* ThNi2Sn2 (P4/nmm), (001) surface, no spin: DFT-r2SCAN surface energy 1.42 J/m2
* Zn2SiO4 (zinc silicate) (Pbca), Na replacing Zn (NaZn): the study of a defect (r2SCAN, against HSE06's band edges, with one trapped carrier's self-interaction removed) defect's formation energy in mid-gap, under the growth that favours it 1.24 eV
* rutile titanium dioxide, P interstitial (P(i)): r2SCAN, against HSE06's band edges defect's deepest level, from the nearer band edge 0.22 eV
* CdAl4As4Se (R3m): DD-r2SCANH with spin-orbit coupling computed band gap 2.41 eV
* Hf14ZrWO32 (P1), (101) surface plane: DFT-r2SCAN surface energy 1.56 J/m2
* tetragonal spinel cadmium manganite: DFT-r2SCAN net moment 0.00 μB/atom
* Y4Ti3GeO14 (R-3m): DFT-HSE06 computed least direct gap 4.70 eV
* HgTi3N2 (P63/mmc): DFT-PBEsol density 8.35 g/cm³, energy above competing phases 14 meV/atom, states at Fermi level 0.28 per eV per atom
* Fe5Ni6Ge (P4/mmm): DFT-r2SCAN net moment 1.49 μB/atom
* InRhO3 (P21/c): DFT-r2SCAN volume 11.0 Å³/atom
* AgIn15As16 (I-43m): r2SCAN+rVV10 net moment 0.00 μB/atom
* BaCuSe2 (P21/c): HSEsol volume 24.3 Å³/atom
* Mg3Au6In (P21/m): DFT-PBEsol shear modulus 25 GPa, Young's modulus 71 GPa
* bcc vanadium, (310) surface plane: DFT-r2SCAN work function 3.85 eV; vs experimental value: V (Im-3m): work function = 4.3 eV (bulk)
* LiV3O8 (lithium trivanadate) (P21/m): DFT-r2SCAN density 3.20 g/cm³, energy above competing phases 17 meV/atom, cohesive energy 5.68 eV/atom
* perovskite NaSbO3 (Pnma): DFT-r2SCAN depth of the self-trapped hole's level 1.45 eV, hole self-trapping energy 0.49 eV, depth of the level of a hole self-trapped on O 1.45 eV